Calculated properties

| Crystal | Symmetry | Method | Electron-phonon interaction constant λel-ph | Percentage of the electron-phonon coupling constant λ from the three lowest branches [%] | Superconducting critical temperature Tc [K] | Superconducting critical temperature Tc (anisotropic calculation) [K] | Electronic specific heat coefficient γ including electron-phonon enhancement [mJ/(K² mol of formula units)] | Spin-summed Fermi-level DOS [per eV per atom] |
|---|---|---|---|---|---|---|---|---|
| Ti4GeSi7 | No. 2 | DFT-PBEsol | 0.20 | 9 | 0.00 | 0.00 | 9.0 | 0.26 |